Crystal	System	Theory	Remark	Reaction free energy (25 °C, 1 bar of each gas) [eV]	Reaction free energy (400 °C, 1 bar of each gas) [eV]	Reaction free energy (900 °C, 1 bar of each gas) [eV]
amorphous Ta2O5	reaction Ta-O + CH3OH → Ta-OCH3 + H-O of one molecule with one Ta-O bond, at one 1.84 Å bond picked as typical, with the attacked Ta bonded to 6 O, and the leaving O to 2 Ta at an angle of 145° to the bond	r2SCAN+rVV10	this method missed its lab check on reaction energies; a learned potential made the glass; other bonds change too; the search is unsure in glasses with a metal; the attacked bond doesn't fully break; includes a lasting rearrangement of the glass	1.49	2.25	3.21
a-SiCN:H with 21 at.% H (modeled as Si46N32C26H28)	reaction Si-C + H2 → Si-H + H-C of one molecule with one Si-C bond, single typical site: bond length 1.9 Å, Si under attack with 3 N and 1 C neighbors, departing C with 1 H and 3 Si neighbors and angles to the bond of 87°, 123° and 136°	r2SCAN+rVV10	this method missed its lab check on reaction energies; the glass is a bond-switching model; this glass's gap and easiest reactions may be those of defects	2.71	3.23	3.94
amorphous Al3O3N	reaction Al-O + NH3 → Al-NH2 + H-O of one molecule with one Al-O bond, at one 1.98 Å bond picked for a low transition state, with the attacked Al bonded to 4 O and 1 N, and the leaving O to 3 Al at angles of 89° and 138° to the bond	r2SCAN+rVV10	this method missed its lab check on reaction energies; a learned potential made the glass; other bonds change too; the search is unsure in glasses with a metal; the attacked bond doesn't fully break	1.03	1.67	2.49
glassy LaAlO3	reaction Al-O + H2O → Al-OH + H-O of one molecule with one Al-O bond, at one 1.76 Å bond picked for a low transition state and for a low product, with the attacked Al bonded to 4 O, and the leaving O to 2 Al and 1 La at angles of 95° and 121° to the bond	r2SCAN+rVV10	this method missed its lab check on reaction energies; a learned potential made the glass; other bonds change too; the search is unsure in glasses with a metal; the attacked bond doesn't fully break; the energy may include a settling of the glass	-1.08	-0.41	0.44
glassy InGaZnO4	reaction Zn-O + H2 → Zn-H + H-O of one molecule with one Zn-O bond, at a representative 2.06 Å Zn–O bond, attacked Zn coordinated by 5 O, leaving O by 2 Zn and 2 In at 84°, 115° and 138° to the bond	r2SCAN+rVV10	this method missed its lab check on reaction energies; a learned potential made the glass; other bonds change too; the search is unsure in glasses with a metal; reducing the cations instead may be far more favourable	1.67	2.18	2.87
amorphous MgSiO3	reaction Mg-O + HCl → Mg-Cl + H-O of one molecule with one Mg-O bond, at one 2.1 Å bond picked as typical, with the attacked Mg bonded to 5 O, and the leaving O to 1 Si and 3 Mg at angles of 89°, 94° and 141° to the bond	r2SCAN+rVV10	this method missed its lab check on reaction energies; a learned potential made the glass; other bonds change too; the search is unsure in glasses with a metal; the molecule falls apart with no barrier; includes a settling of the glass itself	0.52	1.14	1.96
glassy HfAl2O5	reaction Al-O + H2 → Al-H + H-O of one molecule with one Al-O bond, at a representative 1.79 Å Al–O bond, attacked Al coordinated by 4 O, leaving O by 2 Al and 2 Hf at 107°, 109° and 110° to the bond	r2SCAN+rVV10	this method missed its lab check on reaction energies; a learned potential made the glass; other bonds change too; the search is unsure in glasses with a metal; the attacked bond doesn't fully break	2.56	3.06	3.73
amorphous sp²-bonded BN	reaction B-N + HCl → B-Cl + H-N of one molecule with one B-N bond, at one 1.44 Å bond picked for a low transition state, with the attacked B bonded to 3 N, and the leaving N to 3 B at angles of 106° and 112° to the bond	r2SCAN+rVV10	this method missed its lab check on reaction energies; the glass is a bond-switching model	-0.73	-0.16	0.58
glassy HfSiO4	reaction Hf-O + H2S → Hf-SH + H-O of one molecule with one Hf-O bond, for one 2.09 Å Hf–O bond chosen for its low-energy transition state, attacked Hf coordinated by 6 O, leaving O by 3 Hf, Hf–O–Hf angles 97° and 151° to that bond	r2SCAN+rVV10	this method missed its lab check on reaction energies; a learned potential made the glass; other bonds change too; the search is unsure in glasses with a metal; the attacked bond doesn't fully break	0.25	0.90	1.72
glassy Al2SiO5	reaction Al-O + HCl → Al-Cl + H-O of one molecule with one Al-O bond, attack at the Al of one AlO4 unit, on a typical 1.81 Å bond whose leaving O is linked to 1 Si and 2 Al at 112° and 122° to it	r2SCAN+rVV10	this method missed its lab check on reaction energies; a learned potential made the glass; other bonds change too; the search is unsure in glasses with a metal	1.87	2.46	3.23
glassy WO3	reaction W-O + HCl → W-Cl + H-O of one molecule with one W-O bond, attack at the W of one WO5 unit, 1.76 Å bond picked for low final-state energy, leaving O shared by 2 W with a bridging angle of 126°	r2SCAN+rVV10	this method missed its lab check on reaction energies; a learned potential made the glass; its cells are open ones, with large voids; the search is unsure in glasses with a metal; the molecule splits at another bond first	-0.67	-0.08	0.67
phosphosilicate glass (P/Si molar ratio 0.125, simulated as Si32P4O74)	reaction P-O + H2S → P-SH + H-O of one molecule with one P-O bond, P–O scission at a site chosen as representative, 1.55 Å bond, target P bound to 4 O, leaving-group O shared by 1 P and 1 Si with a bridging angle of 152°	r2SCAN+rVV10	this method missed its lab check on reaction energies; the glass is a bond-switching model	1.32	1.96	2.76
amorphous GeSe	reaction Ge-Se + CH3OH → Ge-OCH3 + H-Se of one molecule with one Ge-Se bond, at one 2.58 Å bond picked as typical, with the attacked Ge bonded to 2 Se and 1 Ge, and the leaving Se to 3 Ge at angles of 92° and 93° to the bond	r2SCAN+rVV10	this method missed its lab check on reaction energies; a learned potential made the glass; other bonds change too; includes a lasting rearrangement of the glass	2.38	3.09	3.97
amorphous hydrogenated silicon-rich nitride (SiN:H) with 13 atomic percent hydrogen (simulation cell Si52N56H16)	reaction Si-Si + HCl → Si-Cl + H-Si of one molecule with one Si-Si bond, single Si–Si bond (2.43 Å) chosen for a low TS energy, attacked Si with 3 N and 1 Si neighbours, leaving Si with 1 H, 2 N and 1 Si neighbours at angles of 106°, 110° and 117° to the bond	r2SCAN+rVV10	this method missed its lab check on reaction energies; the glass is a bond-switching model; other bonds change too; the attacked bond doesn't fully break	0.83	1.46	2.28
glassy Nb2O5	reaction Nb-O + NH3 → Nb-NH2 + H-O of one molecule with one Nb-O bond, scission of a representative 2.05 Å bond, with 7 O around the attacked niobium and 2 Nb subtending 110° at the leaving oxygen	r2SCAN+rVV10	this method missed its lab check on reaction energies; a learned potential made the glass; other bonds change too; the search is unsure in glasses with a metal; the attacked bond doesn't fully break	0.75	1.40	2.21
SiO2 (amorphous, Si:OH = 6:1, model formula Si36O75H6)	reaction Si-O + CH3OH → Si-OCH3 + H-O of one molecule with one Si-O bond, attack at the Si of one SiO4 unit, 1.61 Å bond picked for low final-state energy, leaving O shared by 2 Si with a bridging angle of 141°	r2SCAN+rVV10	this method missed its lab check on reaction energies; the glass is a bond-switching model	-0.14	0.51	1.32